Calculated properties

compound  symmetry  case  theory  remark  surface energy [J/m²]  lab value
NiCu2Al(11-20) slab  R-3m, No. 166  3.9-Å-thick slab  EAM (force field)  -  1.67  -
TiSiO4  Cmmm  (010) surface, 12.7 Å film  PBE  -  0.86  -
ordered YSc0.5Al0.5N2(11-20) slab  R3m, No. 160  6.6-Å-thick slab  PET-OMAD-S (machine-learned potential)  -  1.95  -
rock-salt HfC  Fm-3m  (001) surface, 6.9 Å film  LDA  doubtful: it includes the strain energy of another functional's geometry  2.16  HfC (phase not stated): mean surface energy = 1.825 J/m² (1773 K, multiphase equilibrium)
rock-salt ScN  Fm-3m  (001) surface, 8.9 Å film  PBE  doubtful: it includes the strain energy of another functional's geometry  1.14  -
Pd2Ni3(001) slab  C2/m, No. 12  16.4-Å-thick slab  PBE  -  1.79  -
TaWGe2Si2  Amm2  (010) surface, 4.6 Å film  PBE  doubtful: it includes the strain energy of another functional's geometry  1.73  -
monoclinic tungsten diphosphide(110) slab  -  11.6-Å-thick slab  LDA  doubtful: it includes the strain energy of another functional's geometry  1.80  -